Computed values

At the HSE06 level, an N vacancy near the interface of SiO₂ deposited on the polar faces of GaN (5.9 Å into the GaN from interface 2, the N face, (000-1), of GaN against SiO2, total charge +1, reaction: the N vacancy + H2 → 2 H on its cations) (remark: one path at one site in one model; the H2 is bound to the site; not checked against measurements) shows a forward activation energy of 0.12 eV, a back-reaction barrier, E_b,rev of 1.88 eV and a reaction energy of -1.76 eV. At the PBEsol level, the band of the O-H stretch of OH bonded to Al and Si (mixed with the O-H stretch of weakly hydrogen-bonded OH bonded to Si; one mode per cell) at the reacting site after the step O-SiMe3* + Al2Me6 → O-Al2Me5* + SiMe4 (earlier: SiMe3(NMe2) binds at O-H and loses NMe2 as HNMe2) on α-cristobalite SiO2(101) with 4.9 single silanols per nm² (1.6 nm² cell) (remark: the product may have lower forms) shows a mean length of the bonds involved in the stretch of 0.978 Å. According to r2SCAN ΔSCF on HSE06 geometries, an Al atom (bonded to 4 O at 1.78 to 1.86 Å; 1.7 Å from the defect's centre; 3.0 Å into the amorphous Al2O3 from the interface) at an O vacancy (charge +2; 1.9 Å into the amorphous Al2O3 from the interface) in a stack of β-Ga₂O₃(2̄01) capped with amorphous Al₂O₃ (remark: atoms' shifts narrowly missed their lab check; one small model of the interface; the glass has partly ordered; the frozen core made Al's shifts 12% off in test molecules) has an Al 2p CLS vs. mean BE inside defect-free a-Al₂O₃ of 1.11 eV. At the HSE06 ΔSCF level, an Al atom (bonded to 3 O at 1.74 to 1.82 Å and 2 Al at 2.54 to 2.84 Å; 1.5 Å from the defect's centre; 4.3 Å into the amorphous Al2O3 from the interface) at an O vacancy (charge 0; 3.7 Å into the amorphous Al2O3 from the interface) in a stack of amorphous Al₂O₃ film on amorphous SiO₂ (remark: atoms' shifts narrowly missed their lab check; one small model of the interface; the frozen core made Al's shifts 12% off in test molecules) shows an Al 2p CLS vs. mean BE inside defect-free a-Al₂O₃ of -1.46 eV. According to rev-vdW-DF2//r2SCAN+rVV10, the reaction Hf* + 4 F* + 3 Zn(C2H5)2(g) → Hf vacancy + HfF(C2H5)3(g) + 3 ZnF(C2H5)(g) at a top Hf atom (originally bonded to 6 F) on amorphous form of HfOF₂ (1.39 nm² cell) (remark: r2SCAN+rVV10 missed its lab check on which materials etch; one site of one small amorphous model) has an overall ΔE per removed atom of 5.74 eV. At the PBEsol level, the band of the symmetric Si-C stretch of CH3 bonded to Si (mixed with the symmetric Si-O stretch of O bonded to two Si; one mode per cell) at the reacting site after the step O-H* + SiMe3(NMe2) → O-SiMe3* + HNMe2 on OH–Si(111) with one OH on every atop site (1.2 nm² cell) (remark: not checked against measurements; an idealized termination; the product may have lower forms; rough, from few k-points) shows an absolute IR intensity A per cell (E ∥ surface, both directions summed) of 0.5 km/mol. At the transition-state theory on r2SCAN+rVV10 level, a single Co adatom on the Cu(111) surface whose outermost layer is one-quarter Ti (remark: not checked against measurements; the adatom is metastable, as it's lower once it enters or rearranges the surface; functionals disagree on its spin; the added element's arrangement is assumed; the prefactor is assumed, and may be tenfold off) shows an adatom-surface atom exchange rate per path at 25 °C of 18 s⁻¹, an adatom-surface atom exchange rate per path at 100 °C of 3000 s⁻¹, an adatom-surface atom exchange rate per path at 250 °C of 1e+06 s⁻¹ and an adatom-surface atom exchange rate per path at 400 °C of 2.7e+07 s⁻¹. At the r2SCAN level, a Zn atom (bonded to 5 O; 2.66 Å from the defect) at an O vacancy holding two H (charge +2; as one H on metal and a hydroxyl; the missing O was bonded to 3 Ga and 1 Zn; nearest metals Ga at 1.8 Å, Ga at 2.0 Å, Ga at 2.4 Å, Zn at 2.7 Å and Ga at 3.5 Å) in a-InGaZnO (In:Ga:Zn = 1:4:1) (remark: not checked against measurements; a learned potential made the glass; without the cell's charged background, about 0.2 eV higher per unit of positive charge; with the core hole its sign may differ) shows a Zn 1s XPS binding energy shift (initial-state approximation) referenced to the mean of all Zn sites in the defect-free film of 0.48 eV and an initial-state ΔBE(Zn 1s) vs. the same atom without the defect of 0.18 eV. At the rev-vdW-DF2 level, solid La(thd)3(C7H10N2) (C7H10N2 has SMILES CN(C)c1ccncc1) (molecular crystal, space group P21, 2 formula units per primitive cell, hypothetical packing copied from the Sm analogue) shows a crystal density of 1.290 g cm⁻³ and a unique-axis length of 18.750 Å. According to optB88-vdW on rev-vdW-DF2 geometries, an ordered monolayer of the thiol C6H5F9S (R-SH → RS* + ½ H2, R = 1H,1H,2H,2H-perfluorohexyl) on Rh(111) (clean surface) (3.22 molecules per nm², 2 per cell) (remark: not checked against measurements; noisy by about 0.05 eV) has a φ (uncoated substrate) of 5.45 eV. According to HSE06, monoclinic (P21/c) HfO₂ with La on 12.5% and Si on 6.25% of cation sites and compensating vacancies on 3.12% of O sites (stress-free, one quasi-random Hf26La4Si2O62 cell) (remark: the monoclinic phase is strongly distorted; a more distorted form of the stress-free monoclinic phase is lower) has an ε_r^S (static, mean) of 17.3, a lowest principal static dielectric constant at constant strain of 15.6, a middle eigenvalue of the static dielectric tensor at fixed strain of 16.8 and a largest principal low-frequency dielectric constant, clamped (fixed strain) of 19.5. At the r2SCAN level, an O atom (bonded to 2 In, 1 Ga and 1 Zn; 3.62 Å from the defect) at interstitial H (charge -1; as a hydroxyl; nearest metals Ga at 2.4 Å, Zn at 2.6 Å, In at 2.8 Å, Ga at 3.0 Å and Ga at 3.1 Å) in a-InGaZnO (In:Ga:Zn = 2:3:1) (remark: such values missed their lab check; a learned potential made the glass; metals trap two of the electrons, and in HSE06 such forms are almost never as stable as charge +1; includes a lasting rearrangement of the glass) shows a nuclear quadrupole coupling constant C_Q of ¹⁷O of 3.48 MHz and an asymmetry η_Q of the quadrupole coupling tensor of 0.82.